Computed values

crystal  case  functional  remark  Bader atomic charge Q of the attacked lanthanum centre [e]  Bader effective charge of the departing O atom [e]  Bader effective charge of the F atom originating from the molecule [e]  atoms-in-molecules (AIM) net charge of the transferred hydrogen [e]
amorphous-phase La2Si2O7  reaction La-O + HF → La-F + H-O of one molecule with one La-O bond, at one 2.36 Å bond picked for a low transition state and for a low product, with the attacked La bonded to 7 O, and the leaving O to 3 La at angles of 109° and 110° to the bond, in the product  r²SCAN+rVV10  a learned potential made the glass; other bonds change too; the molecule falls apart with no barrier; the attacked bond doesn't fully break  2.25  -1.36  -0.82  0.62